First-principles data

We ran harmonic transition-state theory on r²SCAN+rVV10//rev-vdW-DF2 on the elementary step SiH2Br2* → SiHBr2* + H* over the silicon-terminated (021) facet of C49-phase TiSi2 (axis convention a < c < b) (remark: the same calculation in rev-vdW-DF2 missed its lab check on barriers; the path may rise further; only an estimate, as no saddle converged) and found that its log10 of the forward rate constant in s⁻¹ at 200 °C is 8.7, its log10 of the forward rate constant in s⁻¹ at 300 °C is 9.3, its log10 of the forward rate constant in s⁻¹ at 400 °C is 9.6, its log10 of the site-normalized backward rate constant in s⁻¹ at unit coverages, 300 °C is -0.8 and its log10 of the reactive sticking coefficient at 300 °C is -4.0.
When the loss of one O atom from adsorbed MoO2I2 to the Mo(321) surface, leaving MoOI2* and O*, at a boron precoverage of 16.2 atoms per nm² (lateral cell area: 1.11 nm²) is calculated with harmonic transition-state theory on r²SCAN+rVV10//rev-vdW-DF2 (remark: the same calculation in rev-vdW-DF2 missed its lab check on clean surfaces' barriers; it may split as it lands; the saddle has no imaginary mode on a rigid slab; the surface itself rearranges; the search may have missed a lower arrangement of the layer; may be too fast, as any rise to the separated fragments isn't counted), the log10 of the forward rate constant in s⁻¹ at 200 °C is 1.2, the log10 of the forward rate constant in s⁻¹ at 300 °C is 3.2 and the log10 of the forward rate constant in s⁻¹ at 400 °C is 4.6.
When the Rh(CH2CHCH2)(CO)2* → Rh(CH2CHCH)(CO)2* + H* step on a RhSi(011) surface (MnP type, b < a < c) terminated by Si and precovered with 12.6 Si atoms per nm² (lateral cell area: 1.58 nm²) is calculated with harmonic transition-state theory on rev-vdW-DF2 (remark: this method missed its lab check on clean surfaces' barriers; an adsorbed state may be short-lived; the surface itself rearranges; the search may have missed a lower arrangement of the layer; may be too fast, as any rise to the separated fragments isn't counted), the log10 of the forward rate constant in s⁻¹ at 200 °C is 1.3, the log10 of the forward rate constant in s⁻¹ at 300 °C is 3.3 and the log10 of the forward rate constant in s⁻¹ at 400 °C is 4.8.
When dissociation of adsorbed Co(cyclo[C(CHCH3)CHCHCHCH]) into Co* and cyclo[C(CHCH3)CHCHCHCH]* on Co(0001) is calculated with harmonic transition-state theory on r²SCAN+rVV10//rev-vdW-DF2 (remark: the same calculation in rev-vdW-DF2 missed its lab check on barriers; an adsorbate's ring lies on the surface, and has nearly left its metal; its magnetic state may differ from rev-vdW-DF2's), the log10 of the forward rate constant in s⁻¹ at 200 °C is 9.9, the log10 of the forward rate constant in s⁻¹ at 300 °C is 10.3 and the log10 of the forward rate constant in s⁻¹ at 400 °C is 10.6.
When the reaction Al(N(CH3)2)Cl* → AlCl* + N(CH3)2* on Al/Cu-terminated η2-CuAl(001) (axes b < c < a) is calculated with harmonic transition-state theory on rev-vdW-DF2 (remark: this method missed its lab check on barriers), the log10 of the forward rate constant in s⁻¹ at 200 °C is 1.0, the log10 of the forward rate constant in s⁻¹ at 300 °C is 3.3, the log10 of the forward rate constant in s⁻¹ at 400 °C is 4.9 and the log10 of the site-normalized backward rate constant in s⁻¹ at unit coverages, 300 °C is 8.1.
We ran harmonic transition-state theory on r²SCAN+rVV10//rev-vdW-DF2 on the reaction Ir(cyclo[C(CH2)CHCHCHCH])* → Ir* + cyclo[C(CH2)CHCHCHCH]* on Ir(211) precovered with 3.7 O per nm² (1.09 nm² cell) (remark: the same calculation in rev-vdW-DF2 missed its lab check on clean surfaces' barriers; the barrier may be far too high, as the path may not begin at the reactant's lowest pose; the layer rearranges into a higher form than its reference, and a lower one may exist; DFT didn't follow the whole path) and found that its log10 of the forward rate constant in s⁻¹ at 200 °C is -6.2, its log10 of the forward rate constant in s⁻¹ at 300 °C is -2.9, its log10 of the forward rate constant in s⁻¹ at 400 °C is -0.7 and its log10 of the site-normalized backward rate constant in s⁻¹ at unit coverages, 300 °C is 0.4.
We ran harmonic transition-state theory on rev-vdW-DF2 on the loss of one Cl atom from adsorbed RhCl(PF3)2 to the Rh(211) surface, leaving Rh(PF3)2* and Cl*, at an oxygen precoverage of 7.9 atoms per nm² (lateral cell area: 1.78 nm²) (remark: this method missed its lab check on clean surfaces' barriers; the surface itself rearranges; the layer rearranges into a higher form than its reference, and a lower one may exist; it may split as it lands; the barrier may be far too high, as the path may not begin at the reactant's lowest pose; the saddle has no imaginary mode on a rigid slab; may be too fast, as any rise to the separated fragments isn't counted) and found that its log10 of the forward rate constant in s⁻¹ at 200 °C is 6.2, its log10 of the forward rate constant in s⁻¹ at 300 °C is 7.3 and its log10 of the forward rate constant in s⁻¹ at 400 °C is 8.2.
We ran harmonic transition-state theory on r²SCAN+rVV10//rev-vdW-DF2 on SiH2I2(ad) → SiHI2(ad) + H(ad) on RuSi(110) (CsCl prototype, Ru/Si-terminated) with TMM precoverage 2.1 nm⁻² (0.97 nm² cell, tmm: trimethylenemethane) (remark: the same calculation in rev-vdW-DF2 missed its lab check on clean surfaces' barriers; the surface itself rearranges; the layer rearranges into a higher form than its reference, and a lower one may exist; it may split as it lands; the barrier may be too low, as DFT didn't follow the whole path) and found that its log10 of the forward rate constant in s⁻¹ at 200 °C is 12.0, its log10 of the forward rate constant in s⁻¹ at 300 °C is 12.2 and its log10 of the forward rate constant in s⁻¹ at 400 °C is 12.3.